Computed values

r2SCAN+rVV10 predicts that BiAgPd₃ [Cm, #8] has a bulk modulus of 140 GPa.

HSE06 hybrid DFT predicts that perovskite SnCaO₃ (temperature: 300) has a lattice thermal conductivity in its best direction at 300 K by the Boltzmann equation in HSE06 of 6.93 W/(m K), a mean lattice thermal conductivity with one isotope of each element at 300 K by the Boltzmann equation in HSE06 of 6.73 W/(m K), a share of the heat-carrying phonons' scattering that is by four-phonon collisions at 300 K by the Boltzmann equation in HSE06 of 13.1 %, a free path beyond which half of the heat is carried at 300 K by the Boltzmann equation in HSE06 of 37.6 nm, a lattice thermal conductivity along a at 300 K by the Boltzmann equation in HSE06 of 6.27 W/(m K) and a lattice thermal conductivity along b at 300 K by the Boltzmann equation in HSE06 of 6.93 W/(m K). As measured, it has a thermal conductivity of 0.0327 W/(cm K), or 3.27 W/(m K) (ceramic, 318.7 K, sample density 5.08 g/cm3, water absorption 0.57%, longitudinal heat flow).

r2SCAN+rVV10 predicts that BiY₅Te₄ [Immm, #71] has a density of 6.58 g/cm³, an energy above competing phases of 23 meV/atom, a cohesive energy of 4.90 eV/atom and a states at Fermi level of 0.52 per eV per atom.

r2SCAN meta-GGA predicts that famatinite-type Cu₃AsSe₄ has a phonon-limited resistivity at 300 K along the best direction in r2SCAN, with any correction for spin-orbit coupling of 65.98 μΩ cm.

HSE06 hybrid DFT gives ZnSO₄ [Cmcm, #63] a lattice thermal conductivity in its best direction at 300 K by the Boltzmann equation in HSE06 of 2.19 W/(m K).

r2SCAN+DMFT at 600 K with a fixed double counting gives Ga₃Fe₂Mn₄ [P3̄m1, #164] a resistivity's change with a tenth of the assumed scattering rate of 1 %, a paramagnet's power factor at 600 K by DMFT of 0.0 μW/(cm K²) and an electrons' thermal conductivity at 600 K by DMFT of 7.69 W/(m K).

Boltzmann equation in r2SCAN predicts that Hf₂Ba₃O₇ [I4/mmm, #139] has a share of the lattice thermal conductivity that is tunnelling between modes at 300 K by the Boltzmann equation in r2SCAN of 9.00 %, a ratio of the best direction's lattice thermal conductivity to the worst's at 300 K by the Boltzmann equation in r2SCAN of 1.90, a lattice thermal conductivity in its worst direction at 300 K by the Boltzmann equation in r2SCAN of 2.70 W/(m K), a mean width of the phonons, as a share of their frequency, at 300 K by the Boltzmann equation in r2SCAN of 2.79 % and a mean lattice thermal conductivity in r2SCAN at 300 K of 4.31 W/(m K).

r2SCAN+rVV10 gives CeRbTe₂ [R3̄m, #166] a net moment of 0.00 μB/atom.